First-principles data

## luzonite-type In0.75Ga0.25As (space group P-43m, no. 215), native As interstitial (As_{i})
r2SCAN+rVV10 with HSE06 band edges results
trap level E_t − E_v (0/+1): 0.58 eV
trap depth E_c − E_t (0/+1): 0.00 eV